r2SCAN+rVV10 + transition-state theory with a kT/h prefactor predicts that a Si dangling bond back-bonded to three O atoms near the interface of SiO2 on Si0.5Ge0.5(001) strained to Si (3.6 Å into the amorphous SiO2 from interface 2, total charge 0, reaction: Si-H + HCl → Si-Cl + H2) (remark: one path at one site in one model; not checked against measurements) has a log10 of the zero-point-corrected forward rate per second (at 125 °C) of -6.0 and a log10 of the zero-point-corrected forward rate per second (at 400 °C) of 2.0.
HSE06 on r2SCAN geometries gives a Ga atom (bonded to 4 O at 1.81 to 1.87 Å) (the lower in coupling of 2 such) in amorphous In-Ga-Zn oxide (In:Ga:Zn = 3:2:1) (defect-free, quenched sample 5) (remark: such values missed their lab check; a learned potential made the glass) a quadrupole coupling C_Q of ⁷¹Ga of 6.8 MHz.
HSE06 gives a V_O–2H complex near the HfO2/Ge(001) interface (0.4 Å into the amorphous HfO2 from interface 1, the upper (001) face of germanium against HfO2) (remark: one site in one model; a metastable level; includes a wider rearrangement of the stack; its rebonding leaves an atom further out short of a bond; this method missed its lab check) a transition level above valence band of Ge (-1/-2) of 0.60 eV.
r2SCAN+rVV10 gives the band of the bend of OH bonded to Si (the higher in wavenumber of 2 such; one mode per cell) at the reacting site after the step O-H* + SiMe3(OEt) → O-SiMe2(OEt)* + CH4 on a-SiO2 terminated by OH at an areal density of 4.1 nm⁻² (computational cell 1.5 nm² in area) (remark: not checked against measurements; one small patch, and a learned potential made the glass; the product may have lower forms) an infrared intensity (per cell, field normal to the surface) of 53 km/mol.
r2SCAN + one-dimensional multiphonon theory with HSE06 coupling predicts that the Sn-W pair (SnIn–WIn) in InGaZnO4 (IGZO) in P2/m (cation-ordered, two In sites, one 6-fold O-coordinated at a mean 2.19 Å, the other 6-fold O-coordinated at a mean 2.19 Å, total moment 1 μB (charge +3) and 2 μB (charge +2), metastable at charge +3) (remark: the pair isn't bound at some charges; the repulsion is overstated; such values missed their lab check badly, and real capture can be far faster) has a direct multiphonon capture cross-section at 300 K (hole capture at charge +2) of 7.8e-24 cm².
r2SCAN gives Zn at the Σ7(321)[-111] symmetric tilt GB in fcc Rh (Rh-site substitution, solute areal density 3.7 nm⁻²) a shortest Zn-Rh distance of 2.44 Å, a Bader charge of the Zn solute of 0.42 e and an expansion normal to the boundary, relative to the clean one of -0.06 Å.
LAK on r2SCAN geometries gives AlAs (F-43m) with Be on 6.25% of the Al sites (1.4×10²¹ cm⁻³) (periodic array of neutral dopants, at the undoped r2SCAN lattice, no spin-orbit coupling) (remark: the same calculation in HSE06 missed its lab check) a calculated change in the band gap on doping (between the host-like band edges) of -0.027 eV.
RPBE gives an O vacancy near the a-Al2O3/monolayer-MoS2 interface (6.2 Å into the amorphous Al2O3 from interface 1, total charge 0, reaction: the O vacancy + H2 → 2 H on its cations) (remark: one path at one site in one model; may include a change elsewhere in the stack; the H2 is bound to the site; the climb out of an intermediate well exceeds this barrier; more than one step, with one saddle converged; not checked against measurements) a forward barrier of 0.13 eV.
r2SCAN-D4//ωB97X-D3(BJ) predicts that gas-phase TaCl4(NiPr2) fragmenting into TaCl3(NiPr2) and atomic chlorine (remark: not checked against measurements) has a bond dissociation energy at 0 K of 3.77 eV.
rev-vdW-DF2 gives inward H diffusion at Mo(111) (most weakly bound H adatom at a coverage of 15.5 atoms/nm² (8 per cell), the rest remaining adsorbed, from its most stable surface site to its most stable subsurface site within 2.15 Å of the surface) (remark: not checked against measurements; a lower route may have been missed; rough, as the saddle is mainly a motion of other atoms) a zero-point correction to the barrier of 0.02 eV and a rate prefactor (300 °C) of 7.2e+12 s⁻¹.
LC-ωPBE-D3(BJ)/SMD//B3LYP-D4 with no outer waters gives the addition of HF to [MoO(OH)4]⁻ in water to give [MoOF(OH)3(H2O)]⁻ (remark: not checked against measurements, and ωB97M-V/SMD's mean absolute error on binding constants is 9.3 log units) a log10 of the equilibrium constant at 25 °C of 5.4.
r2SCAN+rVV10 gives a Zn atom (in C2H5Zn; bonded to C, and to 5 Cu of the surface) of the adsorbed product of the step ZnEt2 → ZnEt* + Et* on clean Cu(110) (adsorbate coverage of 0.93 per nm²) (remark: the product may have lower forms) a bond length Zn-C of 1.97 Å, a shortest bond length Zn-Cu (to the surface) of 2.45 Å, a longest bond length Zn-Cu (to the surface) of 2.58 Å and a height above the adsorbate-free surface's top heavy atom of 1.3 Å.
PBEsol on r2SCAN geometries gives Os_i diffusion in NiSi2 (nickel disilicide) in Fm-3m (remark: not checked against measurements) a migration barrier (in all three dimensions) of 4.16 eV and a solution energy at the highest saddle (against bulk Os) of 4.77 eV.
DLPNO-CCSD(T)/CBS//B3LYP-D4 plus ωB97M-V/SMD solvation with no outer waters gives the reaction of [Au(H2O)2]⁺ with Br⁻ in water to give dissolved [AuBr(H2O)] and H2O (remark: the same calculation in ωB97M-V/SMD missed its lab check; the method's mean absolute error on like measurements is 9.5 log units) a log10 of the binding constant at 25 °C of 20.8.
HSE06 on r2SCAN geometries predicts that an O atom (bonded to 3 In and 1 Zn at 1.96 to 2.44 Å) in indium zinc oxide (amorphous, 1 In per 5 Zn) (quenched sample no. 5, free of defects) (remark: such values missed their lab check; a learned potential made the glass) has a quadrupole coupling C_Q of ¹⁷O of 2.83 MHz.
RPBE on rescaled r2SCAN geometries gives an additional F atom in a-Ti47N33O20 (in one cell, at the highest saddle of the easiest endless path, with nearby atoms Ti 2.01, Ti 2.16, O 2.28, Ti 2.42, Ti 2.47 Å away, without zero-point energy) (remark: not checked against measurements; the glass itself settled at a saddle, which makes this unsure; a cell of the glass isn't fully settled; the settled glass's own saddles weren't calculated, which makes the barrier unsure; a most stable site has a host atom moved to another place, and a lower one may have been missed; for H in metallic glasses such barriers are mostly above the measured ones; a learned potential made the glass) an activation energy of diffusion of 2.35 eV.